First-principles data

Formula	Space group	System	Method	Remark	Result
icosahedral boron arsenide (B6As)	-	hole self-trapping	r²SCAN	no self-trapped carrier was found	self-trapping energy E_ST 0.00 eV
BN	F-43m	C on N's site next to Mg on B's site	HSE06	-	net magnetic moment of the defect with charge +1 1 Bohr magnetons; net magnetic moment of the defect with charge 0 0 Bohr magnetons; net magnetic moment of the defect with charge -1 1 Bohr magnetons; net magnetic moment of the defect with charge -2 0 Bohr magnetons
Hf0.5Ti0.5Si	Pnma, no. 62	substitutionally disordered alloy	r²SCAN	-	V/N 15.9 A^3/atom
CaCuP	P63/mmc	Mg on Cu's site	HSE06	-	(+/0) defect level above the top of the valence band 0.38 eV; donor ionization energy (+/0) 0.04 eV